We ran SevenNet-l3i5 (machine-learned potential) on AlTaO4 (#65) and found that its ΔHf is -2.87 eV per atom.
We ran GGA-PBE on HfTa2Nb2C5 (#166) and found that its ΔHf is -0.72 eV per atom.
We ran PET-OMat-S (machine-learned potential) on MnFeCo3Pt3 (P4mm) and found that its ΔHf is -0.15 eV per atom.
We ran PET-OMat-S (machine-learned potential) on Pr2SnPb2 (P4/mbm) and found that its ΔHf is -0.52 eV per atom.
We ran r²SCAN on Nb5MoC3As3 (#156) and found that its ΔHf is -0.47 eV per atom.
When Ni2CuSn (#216) is calculated with GGA-PBEsol, the ΔHf is -0.09 eV per atom.
We ran GGA-PBEsol on Na2InScF6 (Fm-3m) and found that its ΔHf is -2.81 eV per atom.
When ZrC (P63mc) (started as P63mc (form 1)) is calculated with GGA-PBE (remark: doubtful: it includes the strain energy of another functional's geometry), the ΔHf is -0.39 eV per atom. As measured, ZrC (Fm-3m) has a formation enthalpy of -196.65 kJ/mol (298 K).
When SbB7P8 (#44) is calculated with PBE+D3(BJ), the ΔHf is 0.46 eV per atom.
We ran PW91 on FeCoMnNi (#47) (remark: doubtful: it includes the strain energy of another functional's geometry) and found that its ΔHf is 0.09 eV per atom.
When CoNi2Si6 (#71) is calculated with LDA, the ΔHf is -0.55 eV per atom.
We ran GGA-PBEsol on TaSbO5 (#47) and found that its ΔHf is -2.08 eV per atom.